DFT results

Ba2OsN2 (I4/mmm) | PET-OMat-S (machine-learned potential) | K0 59 GPa
HfAgGe2 (P4/nmm) | DFT-r2SCAN | K0 119 GPa
HgZn3Se3Te (Imm2) | Stillinger-Weber (force field) | K0 65 GPa
CeNiSi (P6_3/mmc) | PET-OMat-S (machine-learned potential) | K0 99 GPa